First-principles data

Formula	Space group	Case	Functional	Surface energy σ [J m⁻²]
GeAsTe₃	P3̄1m	(0001) face, 3 Te termination above Ge	r2SCAN+rVV10	0.15